Simulation summary

Task: estimate the r²SCAN+rVV10 result for Cl₃GaRb in #14.
Answer: V/N 30.9 A^3/atom

Task: estimate the r²SCAN result for AuP₂ in #15.
Answer: V/N 18.6 A^3/atom